First-principles data

Si, substitutional Au atom next to an O interstitial defect, lowest formation energy configuration for each q
functional: HSE06
CTL (+1/0) referenced to the valence band edge, cell volume changed hydrostatically by -1.5%: 0.302 eV
CTL (+1/0) referenced to the valence band edge, cell volume changed hydrostatically by +1.5%: 0.300 eV
E_v-referenced +1/0 charge-state transition energy at -2% biaxial strain in the (001) plane, most favourable orientation: 0.305 eV
E_v-referenced +1/0 charge-state transition energy at +2% biaxial strain in the (001) plane, most favourable orientation: 0.155 eV
thermodynamic transition level (+1/0) relative to the valence band maximum, uniaxial stress along [110] giving -1% strain, energetically preferred orientation: 0.294 eV
thermodynamic transition level (+1/0) relative to the valence band maximum, uniaxial stress along [110] giving +1% strain, energetically preferred orientation: 0.272 eV

c-BN, B-site Mg, lowest formation energy configuration for each q
functional: HSE06
remark: a charge isn't stable at this strain; not checked against measurements
CTL (+1/0) referenced to the valence band edge, cell volume changed hydrostatically by -1.5%: -0.010 eV
CTL (+1/0) referenced to the valence band edge, cell volume changed hydrostatically by +1.5%: -0.009 eV
E_v-referenced +1/0 charge-state transition energy at -2% biaxial strain in the (001) plane, most favourable orientation: -0.061 eV
E_v-referenced +1/0 charge-state transition energy at +2% biaxial strain in the (001) plane, most favourable orientation: -0.139 eV
thermodynamic transition level (+1/0) relative to the valence band maximum, uniaxial stress along [110] giving -1% strain, energetically preferred orientation: -0.070 eV
thermodynamic transition level (+1/0) relative to the valence band maximum, uniaxial stress along [110] giving +1% strain, energetically preferred orientation: -0.038 eV

monoclinic ZrO2, O-site N next to O-site N, lowest formation energy configuration for each q
functional: HSE06
remark: the spin is unsure; the supercell may bias an open shell's anisotropy; its two charges lie on unlike sites or axes; not checked against measurements
CTL (+3/+2) referenced to the valence band edge, cell volume changed hydrostatically by -1.5%: 2.312 eV
CTL (+3/+2) referenced to the valence band edge, cell volume changed hydrostatically by +1.5%: 2.346 eV
ε(+3/+2) − E_VBM at -2% biaxial (001) strain: 2.387 eV
ε(+3/+2) − E_VBM at +2% biaxial (001) strain: 2.274 eV
(+3/+2) charge transition level above the VBM at -1% strain under uniaxial stress along [100]: 2.334 eV
(+3/+2) charge transition level above the VBM at +1% strain under uniaxial stress along [100]: 2.295 eV

cubic Sc2O3 (space group Ia-3), N on O's site next to a vacancy of O, in its lowest form at each charge
functional: HSE06
remark: the supercell may bias an open shell's anisotropy; not checked against measurements
CTL (0/-1) referenced to the valence band edge, cell volume changed hydrostatically by -1.5%: 4.565 eV
CTL (0/-1) referenced to the valence band edge, cell volume changed hydrostatically by +1.5%: 4.547 eV
E_v-referenced 0/-1 charge-state transition energy at -2% biaxial strain in the (001) plane, most favourable orientation: 4.499 eV
E_v-referenced 0/-1 charge-state transition energy at +2% biaxial strain in the (001) plane, most favourable orientation: 4.449 eV
thermodynamic transition level (0/-1) relative to the valence band maximum, uniaxial stress along [110] giving -1% strain, energetically preferred orientation: 4.551 eV
thermodynamic transition level (0/-1) relative to the valence band maximum, uniaxial stress along [110] giving +1% strain, energetically preferred orientation: 4.542 eV

cubic diamond (C), substitutional Mg atom next to a substitutional Si atom, lowest formation energy configuration for each q
functional: HSE06
CTL (+1/0) referenced to the valence band edge, cell volume changed hydrostatically by -1.5%: 0.104 eV
CTL (+1/0) referenced to the valence band edge, cell volume changed hydrostatically by +1.5%: 0.159 eV
E_v-referenced +1/0 charge-state transition energy at -2% biaxial strain in the (001) plane, most favourable orientation: 0.034 eV
E_v-referenced +1/0 charge-state transition energy at +2% biaxial strain in the (001) plane, most favourable orientation: 0.096 eV
thermodynamic transition level (+1/0) relative to the valence band maximum, uniaxial stress along [110] giving -1% strain, energetically preferred orientation: 0.074 eV
thermodynamic transition level (+1/0) relative to the valence band maximum, uniaxial stress along [110] giving +1% strain, energetically preferred orientation: 0.092 eV

GaAs, Ga-on-As antisite defect next to As-site S, lowest formation energy configuration for each q
functional: HSE06
remark: the spin is unsure
CTL (+1/0) referenced to the valence band edge, cell volume changed hydrostatically by -1.5%: 0.229 eV
CTL (+1/0) referenced to the valence band edge, cell volume changed hydrostatically by +1.5%: 0.241 eV
E_v-referenced +1/0 charge-state transition energy at -2% biaxial strain in the (001) plane, most favourable orientation: 0.132 eV
E_v-referenced +1/0 charge-state transition energy at +2% biaxial strain in the (001) plane, most favourable orientation: 0.094 eV
thermodynamic transition level (+1/0) relative to the valence band maximum, uniaxial stress along [110] giving -1% strain, energetically preferred orientation: 0.155 eV
thermodynamic transition level (+1/0) relative to the valence band maximum, uniaxial stress along [110] giving +1% strain, energetically preferred orientation: 0.211 eV

diamond-cubic Ge (space group Fd-3m), Rh on Ge's site, in its lowest form at each charge
functional: HSE06
remark: the spin is unsure
CTL (0/-1) referenced to the valence band edge, cell volume changed hydrostatically by -1.5%: 0.462 eV
CTL (0/-1) referenced to the valence band edge, cell volume changed hydrostatically by +1.5%: 0.474 eV
E_v-referenced 0/-1 charge-state transition energy at -2% biaxial strain in the (001) plane, most favourable orientation: 0.278 eV
E_v-referenced 0/-1 charge-state transition energy at +2% biaxial strain in the (001) plane, most favourable orientation: 0.229 eV
thermodynamic transition level (0/-1) relative to the valence band maximum, uniaxial stress along [110] giving -1% strain, energetically preferred orientation: 0.375 eV
thermodynamic transition level (0/-1) relative to the valence band maximum, uniaxial stress along [110] giving +1% strain, energetically preferred orientation: 0.369 eV

α-Al2O3 (space group R-3c, rhombohedral), Al-site Pb, lowest formation energy configuration for each q
functional: HSE06
remark: the supercell may bias an open shell's anisotropy; not checked against measurements
CTL (+1/0) referenced to the valence band edge, cell volume changed hydrostatically by -1.5%: 4.242 eV
CTL (+1/0) referenced to the valence band edge, cell volume changed hydrostatically by +1.5%: 4.105 eV
ε(+1/0) − E_VBM at -2% biaxial (001) strain: 4.372 eV
ε(+1/0) − E_VBM at +2% biaxial (001) strain: 3.774 eV
(+1/0) charge transition level above the VBM at -1% strain under uniaxial stress along [100]: 4.206 eV
(+1/0) charge transition level above the VBM at +1% strain under uniaxial stress along [100]: 4.101 eV